formula, symmetry, system, functional, remark, result
Ba3Y4O9, R32, -, r2SCAN, -, shear modulus 50 GPa; Young's modulus E 131 GPa
Sr3Ca2Ge2N6, C2/m, -, "Meep, on r2SCAN with the gap of HSE06", -, extinction ratio of the wire grid at 193 nm 43.6 dB; WGP transmittance at 193 nm 27 %
Ba3BiFeTi3O12, R3m, -, "PBEsol+U, of the electrons alone, at long wavelengths", -, real part of the refractive index 2.496; optical birefringence 0.040
Ni2GeO4, Fd-3m, temperature: 300, HSE06, without scattering by spins, "lattice thermal conductivity along the most conductive direction at 300 K from the Boltzmann transport equation with HSE06 33.67 W m⁻¹ K⁻¹; κL,avg (300 K, isotopically pure, BTE, HSE06) 34.73 W m⁻¹ K⁻¹; lattice thermal conductivity along the a axis at 300 K from the Boltzmann transport equation with HSE06 33.67 W m⁻¹ K⁻¹; b-axis lattice thermal conductivity at 300 K (HSE06, phonon BTE) 33.67 W m⁻¹ K⁻¹; BTE-predicted c-direction phonon thermal conductivity κph at 300 K in HSE06 33.67 W m⁻¹ K⁻¹"
ordered Ba0.75Sr0.25O, I4/mmm, "wavelength: 248, thickness: 2000, diameter: 80, bias: 5, gap: HSE06, bands: semilocal", AMSET (on r2SCAN's bands), -, electron drift mobility in the photodiode 21.8 cm²/(V s); mobility μp of holes in the photodiode material 5.8 cm²/(V s)
Zn3GaAl4, P3m1, -, "r2SCAN, from the Fermi surface", -, directionally averaged Drude plasma energy 8.59 eV
FePdAs, P2_1/m, -, r2SCAN, -, magnetization M 0.00 Bohr magnetons per atom
HfTaP2, Imm2, -, r2SCAN, -, bulk modulus K 177 GPa
La8LuSc5Al2O24, P-1, -, HSE06, -, calculated fundamental gap including spin–orbit effects 5.92 eV
YPtGa6, P4/mmm, element: Y, "a learned potential, harmonic, on a structure that the potential relaxed and DFT didn't", -, "lowest Γ-point optical phonon frequency from a machine-learned potential (negative if imaginary) 33 1/cm; MLIP highest zone-center phonon frequency without the non-analytical correction 273 1/cm; MLIP-predicted frequency of the softest cell-doubling mode (negative for an unstable mode) -53 1/cm; MLIP minimum phonon frequency ω_min (negative if imaginary, otherwise 0) -53 1/cm; maximum phonon frequency (machine-learning potential) 279 1/cm"
Cu(CO)(HF)(BF4), P2_1/m, -, r2SCAN+U+rVV10, -, magnetization M 0.00 Bohr magnetons per atom
2H-CuInO2, P63/mmc, -, r2SCAN+U, -, bulk modulus K 139 GPa